Simulation summary

According to HSE, Bi on Si's site next to interstitial C in diamond cubic Si (Fd-3m) (net spin 0 μB at charge +1 and 1 μB at charge 0, in a metastable form at charge 0) (remark: such energies were too low in their lab check) has a vertical emission energy for recombination of a conduction band electron with the defect in charge state +1 of 0.38 eV, an E_opt (vertical), electron photoionization to the conduction band from charge 0 of 0.63 eV, a vertical transition energy for radiative hole capture, initial charge state 0 of 0.51 eV and a vertical photoionisation energy for hole release from charge state +1 of 0.76 eV. According to r²SCAN+rVV10, the reaction Si-O + HCl → Si-Cl + H-O of one molecule with one Si-O bond in borosilicate glass with four B to 15 Si (modelled as Si30B8O72) (at one 1.62 Å bond picked for a low transition state, with the attacked Si bonded to 4 O, and the leaving O to 1 B and 1 Si at an angle of 136° to the bond, at the transition state) (remark: the glass is a bond-switching model) has a net Bader charge of the silicon atom under attack of 3.16 e, a net atomic charge of the leaving O from Bader analysis of -1.46 e, a net Bader charge on the reacting molecule's Cl of -0.74 e and a Bader charge q(H) of the transferred atom of 0.65 e. At the LAK on r²SCAN geometries level, an O atom (bonded to 1 In and 2 Ga; 3.35 Å from the defect) at interstitial H (charge +1; as a hydroxyl; nearest metals Ga at 2.4 Å, In at 2.8 Å, Ga at 2.8 Å, In at 3.0 Å and Ga at 3.1 Å) in a-InGaO (In:Ga = 1:2) (remark: such values missed their lab check; a learned potential made the glass) shows a ¹⁷O quadrupole coupling C_Q (eQV_zz/h) of 4.71 MHz. At the HISS level, a Ga vacancy near the Al₂O₃/As-terminated In₀.₅Ga₀.₅As(001) interface (5.4 Å into the In0.5Ga0.5As from interface 2, the lower As-terminated (001) face of In0.5Ga0.5As against Al2O3, at a site bonded to 4 As, Fermi level at the VBM of In0.5Ga0.5As, against α-Ga) (remark: one site in one model; the defect moves or rebonds away from this site; not converged with the cell's size; a hybrid's energy for a metal is a doubtful reference; not checked against measurements) shows a formation energy of the defect with charge q = +1 of 2.61 eV. At the DFT-LDA level, AlN (wurtzite), Ca content 8.33% and Zr content 8.33% of cation sites ((0001) film at -3% biaxial strain, one quasi-random Al40Ca4Zr4N48 cell, uniform polarization reversal through the layered hexagonal structure) (remark: the same calculation in r2SCAN+rVV10 missed its lab check; real films switch at far lower fields) shows an intrinsic coercive field from max. dE/dP along the path, forward switching of 44.4 MV/cm and an intrinsic Ec from the steepest slope of the path (backward) of 41.6 MV/cm. At the optB88-vdW//rev-vdW-DF2 level, CH₃CH₂CHC_ads on rhodium (100) (remark: the same calculation in rev-vdW-DF2 missed its lab check) shows an energy of formation from CH₄(g) and H₂(g) of 2.41 eV. According to r²SCAN, the Si_As–V_Ga center in zinc-blende gallium(III) arsenide (in its lowest form at each charge) (remark: the pair may not be bound) has a lowest eigenvalue of the elastic dipole tensor in charge state -3, with the Fermi level at the VBM (positive for lattice expansion) of -9.8 eV, a middle eigenvalue of the elastic dipole tensor, charge state -3, EF at the valence band maximum (positive for lattice expansion) of -3.8 eV and a highest elastic dipole principal value for the defect with charge -3, Fermi level at the top of the valence band (expansion positive) of -3.8 eV. At the HSE level, the Au_La defect in A-type lanthana (remark: the carriers may be the host's own; a charge may not be stable) shows an emission FWHM at 300 K for electron capture in charge state +3 of 0.84 eV. According to HISS, Mg on Si's site in 3C-SiC (F-43m) (net spin 3 μB at charge +1 and 2 μB at charge 0) (remark: the carrier changes its orbital on the way; such barriers missed their lab check, and real ones can be far lower) has an electron capture barrier from Marcus theory (initial charge state +1) of 1.54 eV, a classical h⁺ capture barrier (CCD curve crossing, q_initial = 0) of 0.06 eV and a Marcus barrier for valence-band hole capture by the 0 charge state of 0.03 eV. At the PBEsol on HSE06 geometries level, the Al_Ti–Hᵢ center in antiferrodistortive STO (charge +1, spin 1/2, about C1 symmetry, nucleus: Sr with 1 H at 2.44 Å and 11 O at 2.54 to 2.87 Å, 2.85 Å from the atom with the most spin) (remark: some of the distortion may be the host's own; the sign means little, as η is near 1) shows a ⁸⁷Sr quadrupolar coupling constant CQ of 13.7 MHz. According to r²SCAN, Zn-doped BAs (F-43m, 6.25% of B sites substituted, 2.3×10²¹ cm⁻³) (periodic array of neutral dopants, at the undoped r2SCAN lattice) (remark: the same calculation in HSE06 missed its lab check) has a change in conductivity effective mass on including SOC (pristine host, rigid-band model, same hole density) of 6 %. At the LAK on r²SCAN geometries level, a Zn atom (neighbours O at 1.96, 1.98, 2.01 and 2.03 Å; nearest metal Zn at 3.06 Å; 2.44 Å from the defect) at interstitial H (charge 0; as unbonded H; nearest metals Zn at 2.4 Å, Ga at 2.6 Å, Ga at 2.7 Å, Ga at 2.7 Å and Ga at 2.8 Å) in amorphous Ga-Zn oxide (Ga:Zn = 5:1) (remark: a learned potential made the glass; the isotropic part lacks core polarization; this form is never the stable one in HSE06) shows an isotropic part of the ⁶⁷Zn hyperfine interaction of -11.1 MHz, a ⁶⁷Zn hyperfine coupling Axx (smallest-magnitude principal value) of -10.7 MHz, a principal ⁶⁷Zn HFCC (middle in magnitude) of -11.3 MHz and a zinc-67 principal hyperfine parameter A of largest magnitude of -11.4 MHz. According to HSE, S on O's site in α-Al2O3 (R-3c) (in its lowest form at each charge) (remark: not checked against measurements) has a relaxation volume in charge state 0 of 13.7 Å3, a formation energy sensitivity to equibiaxial tensile strain in the (001) plane for the defect with charge 0, ∂E_form/∂ε of -348 meV/%, a rate of change of the formation energy with uniaxial-stress tensile strain along [100], q = 0, lowest value over orientations of -123 meV/% and a strain sensitivity of the defect formation energy under [100] uniaxial tensile stress, signed maximum over orientations (q = 0) of -120 meV/%. At the LAK on r²SCAN geometries level, an O atom (bonded to 2 In and 2 Zn at 2.04 to 2.31 Å) in a-InZnO (In:Zn = 2:1) (defect-free, quenched sample 7) (remark: such values missed their lab check; a learned potential made the glass) shows a ¹⁷O quadrupole coupling C_Q (eQV_zz/h) of -2.76 MHz. At the HSE06 ΔSCF level, an O atom (bonded to 3 Zr at 2.07 to 2.24 Å; 2.3 Å from the defect's centre; 4.7 Å into the amorphous ZrO2 from the other interface) at an O vacancy (charge +2; 5.5 Å into the amorphous ZrO2 from the interface) in a stack of all-amorphous ZrO₂-on-Al₂O₃ stack (remark: atoms' shifts narrowly missed their lab check; one small model of the interface; includes a wider rearrangement of the stack) shows an O 1s CLS vs. the same atom with the defect absent of 0.61 eV. According to rev-vdW-DF2, surface decomposition of AlH₂I* to AlH₂* + I* on the Al termination of Ni₂Al₃(101̄1) has a d(Al–I) at the transition state for the bond being cleaved of 3.22 Å, a magnitude of the imaginary frequency at the transition state in the rigid-slab approximation of 74 cm⁻¹, a q_Bader(ads) at the TS of -1.38 e and a ZPE correction to the forward barrier of -0.01 eV. At the LAK on r²SCAN geometries level, GaN (P63mc) at a doping level of 1.2×10²¹ cm⁻³ (2.78% substitution of Ga by Zr) (periodic array of neutral dopants, at the undoped r2SCAN lattice, no spin-orbit coupling) (remark: the same calculation in HSE06 missed its lab check) shows a rigid-band blue shift of the absorption edge of the undoped host at the same electron density of 1.488 eV, an electron effective mass from the plasma frequency (undoped host, rigid bands, same n) of 0.460 m_e and an unscreened free-carrier plasma energy from rigid filling of the undoped host's conduction bands to the same electron concentration of 1.91 eV. According to r²SCAN, the Fe_In defect in indium gallium zinc oxide (R3m, rhombohedral) (ordered model, charge +1, 4 unpaired electrons) has a Fe displacement from the ideal lattice site of 0.04 Å. According to r²SCAN+rVV10, Bi_2 on OH-covered monoclinic HfO₂(1̄11) (terminal OH: 2.3 nm⁻², bridging OH: 2.3 nm⁻²) (unreacted with the surface) (remark: this method missed its lab check) has a ΔE(upright or heaped − flat-lying) of 0.55 eV. According to PBE0-D3(BJ)//ωB97X-D3(BJ), the gas-phase protolysis Sc(Me-amd)Cp2 + HCOOH → Sc(Me-amd)(HCOO)Cp + CpH (Me-amd: N,N'-dimethylacetamidinate) (remark: the same calculation in ωB97M-V missed its lab check on transition metals' reaction enthalpies) has a ΔrH(298 K) of -34.3 kJ/mol. At the r²SCAN on HSE06 geometries level, the Mg_C–N_C center in diamond (carbon) (charge 0, spin 1/2, about Cs symmetry, nucleus: C with 4 C at 1.52 to 1.55 Å, 2.3 Å from the atom with the most spin, mean of 2 alike) (remark: in a test radical the isotropic part was over 25% off the all-electron value) shows a ¹³C isotropic hyperfine parameter a_iso of 30.9 MHz and an axial component b of the carbon-13 hyperfine tensor (A∥ = a + 2b) of 5.39 MHz. According to r²SCAN+rVV10 on rescaled r²SCAN geometries, interstitial F (Fᵢ) diffusion in zirconium disilicide (Cmcm, orthorhombic) (remark: not checked against measurements) has a classical (010) in-plane migration barrier (no ZPE) of 0.63 eV and an Em in the (010) plane (incl. r2SCAN ZPE) of 0.60 eV. At the PBEsol ΔSCF on r²SCAN+rVV10 geometries level, a C atom (bonded to 2 H, C and S) of intact adsorbed EtSH on hydroxylated wurtzite ZnO(0001), with 5.6 bridging OH per nm² (coverage 0.92 per nm²) (remark: its lab check passed, but had no case like this; the slab has an unscreened polarization field; the slab's own field lowers the top's lines by roughly 0.2 eV against the substrate's; at best metastable, as a reacted form is lower; a bond of the surface opens) shows an EB(C 1s) (adsorbate-free surface E_vac = 0, calibrated to one experimental line) of 289.36 eV. According to r²SCAN+rVV10, a Cl atom (bonded to 3 Au of the surface) of the adsorbed product of the step TiCl4 → TiCl3* + Cl* on clean Au(111) surface (coverage 0.86 per nm²) (remark: the real surface's full reconstruction is left out; the product may have lower forms) has a d_min(Cl_ads–Au_surf) of 2.62 Å, a maximum Cl–Au bond distance to the substrate of 2.65 Å and a height h above the top non-H atom of the adsorbate-free slab of 1.9 Å.